Calculated properties

According to transition-state theory on HSE06-D3(BJ)//r²SCAN+rVV10, tetrakis(dimethylamido)hafnium adsorbed on a full inhibitor layer of acetylacetone (enol) (bound by Hacac + NH2* → C5H7O2* + NH3; 3.4 per nm²), less one molecule per cell, on amorphous Si3N4 with 4.3 NH2 and 4.3 NH per nm² (1.16 nm² cell, gas at 10 Pa) (remark: not checked against measurements; one patch of a glass that a learned potential made; the slab has a lower form; with estimated vibrations) has a log10(θ) at adsorption-desorption equilibrium for the intact molecule, 250 °C, reactions ignored of -11.2. At the RPBE on rescaled r²SCAN geometries level, a free-standing 0.78 nm diameter [100] nanowire of ZrN (space group Fm-3m) (18 atoms per repeat, as Zr9N9) (remark: not checked against measurements) shows a formation energy per atom relative to the parent bulk crystal at 0 K of 0.604 eV per atom and a (E − E_bulk)/A at 0 K (A the nominal surface area) of 1.54 J/m2.